Computed values

## GaInTe2 (space group P-6m2, hexagonal)
PET-OMAD-S+D3(BJ) (machine-learned potential) results
V/N: 30.3 Å3/atom

## Bi2MnMg (space group P4/nmm, tetragonal)
GGA-PBEsol results
V/N: 23.7 Å3/atom